Simulation summary

Task: estimate the HSE06-D3(BJ)//r2SCAN+rVV10 result for the reaction Ge2H6 → GeH3* + GeH3* on a-HfO<sub>2</sub> slab with 6.7 surface OH per nm² (supercell area of 1.19 nm²) (remark: r2SCAN+rVV10 missed its lab check on barriers; a lower path may exist; one patch of a glass that a learned potential made).
Answer: activation barrier (from the adsorbed state) 1.09 eV and transition-state energy (relative to the separated reactants) 0.27 eV

Task: estimate the r2SCAN+rVV10 result for the reaction Ru(chd)(CO)3 → Ru(CO)3* + chd* (Ru(chd)(CO)3 = tricarbonyl(1,3-cyclohexadiene)ruthenium) on clean Co(0001) surface (supercell area of 0.84 nm²) (remark: this method missed its lab check on barriers; from a constrained structure, not a true saddle).
Answer: activation barrier (from the adsorbed state) 0.93 eV and transition-state energy (relative to the separated reactants) -1.89 eV

Task: estimate the rev-vdW-DF2//r2SCAN+rVV10 result for the reaction [C5H14NSi]* + Hf(OtBu)4 → OtBu* + [C5H14NSi]Hf(OtBu)3* (Hf(OtBu)4 = tetrakis(tert-butoxo)hafnium) at a full inhibitor layer of (dimethylamino)trimethylsilane (bound by SiMe3(NMe2) → SiC5H14N* + ½ H2; 1.9 per nm²) on clean Ru(0001) surface (supercell area of 1.57 nm²) (remark: not checked against measurements; a structure isn't fully relaxed; from a constrained structure, not a true saddle).
Answer: activation barrier (from the adsorbed state) 2.99 eV

Q: What does r2SCAN+rVV10 give for the reaction CHO2* + H2O → HCOOH + OH* at a full inhibitor layer of HCOOH (bound by HCOOH → CHO2* + ½ H2; 7.4 per nm²) on clean W(110) surface (supercell area of 1.48 nm²) (remark: this method missed its lab check on layers' densities and losses)?
A: The activation barrier (from the adsorbed state) is 0.70 eV, the transition-state energy (relative to the separated reactants) is 0.06 eV, the reaction energy (from the separated reactants to the adsorbed products) is -0.04 eV, the reaction energy (from the separated reactants to the separated products) is 1.33 eV, the reaction energy (from the separated reactants to the separated products, with the surface annealed) is 1.05 eV and the desorption energy of the gaseous product is 1.36 eV.

Task: estimate the rev-vdW-DF2//r2SCAN+rVV10 result for the reaction C6H12BO3* + H* → C6H13BO3 at a full inhibitor layer of pinacolborane (bound by HBpin + H* → BC6H12O2* + H2; 2.7 per nm²) on amorphous Al2O3 with 7.2 OH per nm² (1.11 nm² cell) (remark: r2SCAN+rVV10 missed its lab check on layers' densities and losses; one patch of a glass that a learned potential made; the slab has a lower form).
Answer: activation barrier 0.64 eV, reaction energy (to the adsorbed products) 0.53 eV, reaction energy (to the separated products) 1.29 eV and desorption energy of the gaseous product 0.76 eV

Task: estimate the r2SCAN+rVV10 result for the reaction C4H9S* → C4H8S + H* at a full inhibitor layer of diethyl sulfide (bound by Et2S → C4H9S* + ½ H2; 2.7 per nm²) on clean Cu(111) surface (supercell area of 1.48 nm²) (remark: this method missed its lab check on layers' densities and losses).
Answer: activation barrier 1.18 eV, reaction energy (to the adsorbed products) 0.52 eV, reaction energy (to the separated products) 1.43 eV and desorption energy of the gaseous product 0.91 eV

Task: estimate the rev-vdW-DF2//r2SCAN+rVV10 result for the reaction [C8H18O3P]* + Ru(tmm)(CO)3 → [C8H18O3P]Ru(tmm)(CO)2* + CO (Ru(tmm)(CO)3 = tricarbonyl(trimethylenemethane)ruthenium) at a full inhibitor layer of octylphosphonic acid (bound by OctPO3H2 → PC8H18O3* + ½ H2; 5.0 per nm²), less one molecule per cell, on clean TiN(100) (supercell area of 1.78 nm²) (remark: not checked against measurements; from a constrained structure, not a true saddle; its electronic state is in doubt).
Answer: activation barrier (from the adsorbed state) 4.09 eV

Q: What does r2SCAN+rVV10 give for the reaction HfCp(OMe)3 → C8H13HfO3* + H* (by C-H scission, with the H going to the surface's N; HfCp(OMe)3 = (cyclopentadienyl)trimethoxohafnium) on pristine cubic TaN(100), distorted (supercell area of 1.54 nm²) (remark: this method missed its lab check on barriers; the ideal slab's distortion is peculiar to this cell)?
A: The activation barrier (from the adsorbed state) is 1.29 eV.

Task: estimate the HSE06-D3(BJ)//r2SCAN+rVV10 result for the reaction C4H10O3P* + H2O → BuPO3H2 + OH* at a full inhibitor layer of butylphosphonic acid (bound by BuPO3H2 + OH* → PC4H10O3* + H2O; 3.4 per nm²) on amorphous MoO3 with 4.1 OH per nm² (a model of molybdenum's native oxide) (1.46 nm² cell) (remark: r2SCAN+rVV10 missed its lab check on layers' densities and losses; from a constrained structure, not a true saddle; one patch of a glass that a learned potential made).
Answer: activation barrier (from the adsorbed state) 1.12 eV and transition-state energy (relative to the separated reactants) 0.70 eV

Task: estimate the rev-vdW-DF2//r2SCAN+rVV10 result for the reaction Ru(EtCp)* + H2 → RuH* + EtCpH on methylated amorphous SiO2 (a model of SiOCH), with 2.8 Si-CH3 and 1.4 OH per nm², carrying the product of O-H* + Ru(EtCp)(NC4H4) → O-Ru(EtCp)* + pyrrole (supercell area of 1.45 nm²) (remark: not checked against measurements; from a constrained structure, not a true saddle; one patch of a glass that a learned potential made; the adsorbed and transition states count from slightly different forms of the surface; the reference surface relaxed to a lower form; the slab may have a lower form).
Answer: activation barrier (from the adsorbed state) 1.04 eV

Task: estimate the r2SCAN+rVV10 result for the reaction MoO2(acac)* + H2 → MoHO2* + Hacac on Cu2O(100) with 5.6 bridging OH per nm² (a model of copper's native oxide), carrying the product of O-H* + MoO2(acac)2 → O-MoO2(acac)* + Hacac (1.43 nm² cell) (remark: not checked against measurements; the precursor's own reaction is doubtful).
Answer: activation barrier (from the adsorbed state) 1.19 eV, transition-state energy (relative to the separated reactants) 1.08 eV, reaction energy (from the separated reactants to the adsorbed products) 0.59 eV, reaction energy (from the separated reactants to the separated products) 1.54 eV and desorption energy of the gaseous product 0.95 eV

Task: estimate the ωB97M-V//r2SCAN+rVV10 result for the reaction N-H* + Hf(OtBu)4 → N-Hf(OtBu)3* + tBuOH (Hf(OtBu)4 = tetrakis(tert-butoxo)hafnium) on a-Si<sub>3</sub>N<sub>4</sub> with 4.3 F/nm² and 4.3 NH/nm² (supercell area of 1.16 nm²) (remark: r2SCAN+rVV10 missed its lab check on barriers; crowded by its periodic images; its edge-sharing tetrahedra may be unusually reactive; one patch of a glass that a learned potential made; the slab has a lower form).
Answer: activation barrier (from the adsorbed state) 0.71 eV and transition-state energy (relative to the separated reactants) -0.70 eV

Task: estimate the r2SCAN+rVV10 result for the reaction Ru(EtCp)* + H2 → RuH* + EtCpH on amorphous WO3 with 4.1 OH per nm² (a model of tungsten's native oxide), carrying the product of O-H* + Ru(EtCp)(dmpd) → O-Ru(EtCp)* + Hdmpd (supercell area of 1.46 nm²) (remark: not checked against measurements; a lower path may exist; one patch of a glass that a learned potential made; the precursor's own reaction is doubtful).
Answer: activation barrier (from the adsorbed state) 1.14 eV and transition-state energy (relative to the separated reactants) 0.68 eV

Task: estimate the rev-vdW-DF2//r2SCAN+rVV10 result for the reaction N-H* + Hf(MeCp)2Me(OMe) → N-Hf(MeCp)2Me* + MeOH (Hf(MeCp)2Me(OMe) = methoxo(methyl)bis(methylcyclopentadienyl)hafnium) on NH<sub>2</sub>/OH/NH-terminated amorphous Si<sub>2</sub>N<sub>2</sub>O (1.7, 3.4 and 3.4 groups/nm², respectively) (supercell area of 1.18 nm²) (remark: r2SCAN+rVV10 missed its lab check on barriers; its edge-sharing tetrahedra may be unusually reactive; one patch of a glass that a learned potential made; the slab has a lower form).
Answer: activation barrier (from the adsorbed state) 1.31 eV and transition-state energy (relative to the separated reactants) 0.27 eV

Q: What does rev-vdW-DF2//r2SCAN+rVV10 give for the reaction Ru(EtCp)(dmpd) → Ru(EtCp)* + dmpd* (Ru(EtCp)(dmpd) = (2,4-dimethylpentadienyl)(ethylcyclopentadienyl)ruthenium) on bare C54-TiSi<sub>2</sub>(001) slab (supercell area of 1.57 nm²) (remark: r2SCAN+rVV10 missed its lab check on barriers; a higher saddle may lie on the way; its electronic state is in doubt; the adsorbed molecule has a nearly broken bond; the saddle may be that of another motion; the slab has a lower form)?
A: The activation barrier (from the adsorbed state) is 0.67 eV.

Task: estimate the rev-vdW-DF2//r2SCAN+rVV10 result for the reaction Si-H* + Hf(MeCp)2Me(OMe) → Si-Me* + HfH(MeCp)2(OMe) (Hf(MeCp)2Me(OMe) = methoxo(methyl)bis(methylcyclopentadienyl)hafnium) on 4H-SiC(0001) with 1 ML of H (one atop each surface Si) (supercell area of 0.98 nm²) (remark: r2SCAN+rVV10 missed its lab check on barriers; a lower path may exist; on the hexagonally stacked one of this polytype's two terraces).
Answer: activation barrier (from the adsorbed state) 2.51 eV and transition-state energy (relative to the separated reactants) 1.92 eV

Task: estimate the HSE06-D3(BJ)//r2SCAN+rVV10 result for the reaction MoOF3* + H2 → MoHOF2* + HF on hydroxylated monoclinic ZrO<sub>2</sub> (-111) surface, 4.5 bridging OH/nm², with the reaction product of O-H* + MoOF<sub>4</sub> → O-MoOF<sub>3</sub>* + HF (supercell area of 1.33 nm²) (remark: not checked against measurements; includes a rearrangement of the surface; the saddle may be that of another motion).
Answer: activation barrier (from the adsorbed state) 1.15 eV

Q: What does ωB97M-V//r2SCAN+rVV10 give for the reaction Mo(cht)(CO)2* + H2 → Mo(cht)(CO)2(H2) (which leaves the surface) on amorphous Ta2O5 with 4.7 OH per nm², carrying the product of Mo(cht)(CO)3 → Mo(cht)(CO)2* + CO (1.27 nm² cell) (remark: not checked against measurements; one patch of a glass that a learned potential made; the slab has a lower form)?
A: The activation barrier (from the adsorbed state) is 0.85 eV, the transition-state energy (relative to the separated reactants) is 0.69 eV, the reaction energy (from the separated reactants to the adsorbed products) is 0.29 eV, the reaction energy (from the separated reactants to the separated products) is 1.41 eV and the desorption energy of the gaseous product is 1.12 eV.

Q: What does rev-vdW-DF2//r2SCAN+rVV10 give for the reaction Ru(PhEt)* + H2 → Ru(H2)* + PhEt (with the co-reactant's H-H bond parted) on AlN(0001), with NH2 on three in four of the top Al atoms and NH3 on the rest, carrying the product of Ru(PhEt)(Et-chd) → Ru(PhEt)* + Et-chd (supercell area of 1.00 nm²) (remark: not checked against measurements; a higher saddle may lie on the way; a lower path may exist; includes a rearrangement of the surface; the polar slab has an unscreened field; the precursor's own reaction is doubtful)?
A: The activation barrier (from the adsorbed state) is 0.95 eV.